1. α-Al2O3(0001) (hydroxylated, bridging OH: 15.3 nm⁻²), band of the symmetric Si-C stretch of CH3 bonded to Si (one mode per cell) at the reacting site before the step O-H* + O-SiMe2(NMe2)* → (O)2SiMe2* + HNMe2 (earlier: SiMe2(NMe2)2 binds at O-H and loses NMe2 as HNMe2), 1.4 nm² cell: rev-vdW-DF2 (remark: such values missed their lab check in r2SCAN+rVV10) band position (harmonic approximation) 663 cm-1
2. oxygen-deficient Sr-doped rutile TiO2 (1 Ti-site Sr and 1 O vacancy in 12 f.u.), lowest arrangement found, stress-free, space group P1, the ideal rutile cell's axes a ≤ b: LDA (remark: not checked against measurements; the rutile cell is probably only metastable; the rutile cell is partly reconstructed; the rutile cell can't hold a distortion that may lower it) length of lattice vector a 4.521 Å, cell length b 4.653 Å, unit-cell dimension c 2.958 Å, volume per f.u. 31.09 Å³, greatest deviation of any interaxial angle from 90° 1.5 deg
3. clean (-111) surface of monoclinic ZrO2, ordered monolayer of the carboxylic acid C13H10O2 (R-COOH → RCOO* + H*, R = biphenyl-4-yl, H* on a surface anion): rev-vdW-DF2 (remark: not checked against measurements; a small difference, which magnifies errors) grafting energy per additional molecule between grafting densities of 2.25 and 4.51 nm⁻² (negative = favourable) -2.3 eV
4. aqueous cleavage of the Ti-N bond of Ti(OH)3-NHTi(OH)3 (a cluster model of the oxidised surface of a nitride of Ti) by two HF, 3 further explicit waters, etchant at 1 mol/L, its parts already together, a path on which the metal first binds the new group: LC-ωPBE-D3(BJ)/SMD//B3LYP-D4 (remark: this method missed its lab check; the change with temperature is unreliable; the metal has fewer neighbors than in many solids, so may react far more easily than its film; the metal may hold too few waters; ωB97M-V's barriers on metals are below measured ones; forms with a further bridge, which can be much lower, were left out) log10 of the Eyring rate constant per bond (s⁻¹) at 80 °C and 1 M preassociated etchant 6.9